DFT results

the coincidence interface of Mo(110) with Ti-terminated TiN(111) (domain-matched at 14:13 surface unit cells, 0.8° twist, TiN carrying strains of 0.2% and -2.7%) was studied in r²SCAN+rVV10 (remark: not checked against measurements; an idealized interface), where its W_cl inside Mo (interfacial Mo layer stays attached) equals 6.72 J/m².